DFT results

r2SCAN+rVV10 run on SiI4 adsorption complex on clean W(110), coverage 0.88 per nm², reacted: split into Si (on W) and 4 × I (on W), 4 I-Si bonds opened (remark: this method missed its lab check) finished: reactive adsorption energy relative to the gas-phase molecule (negative = exothermic) = -9.16 eV
vdW-DF2 run on WOCl4 adsorption complex on clean Ru(0001), coverage 0.99 per nm², reacted: split into WOCl3 (on Ru) and Cl (on Ru), 1 W-Cl bond opened (remark: the same calculation in r2SCAN+rVV10 missed its lab check) finished: reactive adsorption energy relative to the gas-phase molecule (negative = exothermic) = -3.23 eV
HSE06-D3//r2SCAN+rVV10 run on SF6 adsorption on OH- and H-covered Si(100)-2×1, one OH and one H per dimer, all OH on the same side of the row, coverage 0.85 per nm², reacted: split into SF4 (unbound) and 2 × F (on Si), 2 S-F bonds opened (remark: not checked against measurements; other products may be lower) finished: reactive adsorption energy relative to the gas-phase molecule (negative = exothermic) = -3.69 eV
HSE06-D3//r2SCAN+rVV10 run on Cl2/amorphous InGaZnO4 adsorption system with a bare substrate, coverage 0.86 per nm², reacted: split into Cl (on Zn) and Cl (on O and Zn), 1 Cl-Cl bond opened (remark: not checked against measurements; one small patch, and a learned potential made the glass; other products may be lower) finished: reactive adsorption energy relative to the gas-phase molecule (negative = exothermic) = -1.74 eV
rev-vdW-DF2//r2SCAN+rVV10 run on HfCp(NMe2)3 adsorbed on Ge(100)-(2×1), with one Cl on each dimer atom, coverage 0.78 per nm², reacted: split into HfC9H17N2Cl (with Cl from the surface, unbound) and C2H6N (on Ge), 1 Hf-N bond opened (remark: not checked against measurements; other products may be lower) finished: reactive adsorption energy relative to the gas-phase molecule (negative = exothermic) = -1.30 eV
rev-vdW-DF2//r2SCAN+rVV10 run on SiH2Cl2 on hydroxylated β-Ga2O3(010) (5.8 terminal and 5.8 bridging OH per nm²), coverage 0.73 per nm², reacted: split into SiH2Cl (on O) and Cl (on Ga), 1 Si-Cl bond opened (remark: not checked against measurements; other products may be lower) finished: reactive adsorption energy relative to the gas-phase molecule (negative = exothermic) = -1.42 eV
r2SCAN+rVV10 run on H2S bound to hydroxylated bixbyite-phase Y2O3(111), areal density of bridging OH 3.1/nm², coverage 0.52 per nm², reacted: split into SH (on Y) and H (on O), 1 S-H bond opened (remark: not checked against measurements; other products may be lower) finished: reactive adsorption energy relative to the gas-phase molecule (negative = exothermic) = -2.05 eV
ωB97M-V//r2SCAN+rVV10 run on F2(ads) on freestanding ML-MoS2, coverage 0.72 per nm², reacted: split into 2 × F (on S), 1 F-F bond opened (remark: not checked against measurements; other products may be lower) finished: reactive adsorption energy relative to the gas-phase molecule (negative = exothermic) = -1.62 eV